First-principles data

hexagonal diamond Si, (11-20) biaxial strain, ε = -2% by HSE06 hybrid DFT → lowest zone-center optical phonon frequency (negative if imaginary) 93.77 cm^-1
plattnerite (PbO2), (110) biaxial strain, ε = +1% by PET-MAD-S 1.6+D3(BJ) (machine-learned potential) → lowest zone-center optical phonon frequency (negative if imaginary) 56.66 cm^-1
Al6 As5 Sb1 in P-4m2, #115 by r2SCAN meta-GGA → lowest zone-center optical phonon frequency (negative if imaginary) 58.90 cm^-1, directionally averaged lattice thermal conductivity κL at 300 K 48.88 W/m-K, κL (⊥ c, 300 K) 57.52 W/m-K, lattice thermal conductivity κL along c at 300 K 31.62 W/m-K, directionally averaged lattice thermal conductivity at 300 K without isotope scattering 49.38 W/m-K
I1 Li4 N1 in R-3m, #166 by DFT (PBEsol) → lowest zone-center optical phonon frequency (negative if imaginary) 107.7 cm^-1, average high-frequency dielectric constant 5.050, n∞ (orientational average) 2.247
C2 Cl1 N1 O1 in P-1, #2, 3 GPa by rVV10 → lowest zone-center optical phonon frequency (negative if imaginary) 89.56 cm^-1
Ga2 N4 Sn1 Zn1 in Pmm2, #25 by DFT (PBEsol) → lowest zone-center optical phonon frequency (negative if imaginary) 113.1 cm^-1, directionally averaged lattice thermal conductivity κL at 300 K 54.72 W/m-K, directionally averaged lattice thermal conductivity at 300 K without isotope scattering 61.46 W/m-K
Li1 Se2 Zr1 in P-3m1, #164, uniaxial strain ∥ [0001]: +0.75% by HSEsol → lowest zone-center optical phonon frequency (negative if imaginary) 148.8 cm^-1
Pb1 Se4 Zn3 in P-43m, #215 by MACE-MPA-0 (machine-learned potential) → lowest zone-center optical phonon frequency (negative if imaginary) 29.04 cm^-1
rhombohedral WS2 by GFN1-xTB (tight binding) (remark: doubtful: it relaxed to a cell whose proportions differ from the given one's by over 8%) → lowest zone-center optical phonon frequency (negative if imaginary) 309.8 cm^-1
Au4 Ga2 La5 Y1 in I4mm, #107 by PET-OMat-S (machine-learned potential) → lowest zone-center optical phonon frequency (negative if imaginary) 30.28 cm^-1
ordered RuGe0.5Si0.5 in Fm-3m, #225 by MACE-MPA-0 (machine-learned potential) → lowest zone-center optical phonon frequency (negative if imaginary) 187.5 cm^-1
GaAl2B2As5 in R3m, on the lattice of InAl2B2As5 by MACE-MPA-0 (machine-learned potential) → lowest zone-center optical phonon frequency (negative if imaginary) 48.71 cm^-1
SrPbTeO6 in P312 by r2SCAN meta-GGA → lowest zone-center optical phonon frequency (negative if imaginary) 88.40 cm^-1, directionally averaged lattice thermal conductivity κL at 300 K 5.227 W/m-K, κL (⊥ c, 300 K) 6.100 W/m-K, lattice thermal conductivity κL along c at 300 K 3.481 W/m-K, directionally averaged lattice thermal conductivity at 300 K without isotope scattering 5.252 W/m-K
Sc2In2YN5 in R-3m by r2SCAN meta-GGA → lowest zone-center optical phonon frequency (negative if imaginary) 82.76 cm^-1, directionally averaged lattice thermal conductivity κL at 300 K 9.158 W/m-K, κL (⊥ c, 300 K) 10.13 W/m-K, lattice thermal conductivity κL along c at 300 K 7.205 W/m-K, directionally averaged lattice thermal conductivity at 300 K without isotope scattering 9.164 W/m-K
AlAsO4 in F-43m by PBEsol+U → lowest zone-center optical phonon frequency (negative if imaginary) -114.7 cm^-1, average high-frequency dielectric constant 2.130, n∞ (orientational average) 1.459, optical birefringence (extraordinary minus ordinary) 0.000; vs lab value: AlAsO4 (trigonal, P3121): refractive index 1.596 (at 589.6 nm)
Hg3 Se2 Te1 in Pmm2, #25 by Stillinger-Weber (force field) → lowest zone-center optical phonon frequency (negative if imaginary) 29.82 cm^-1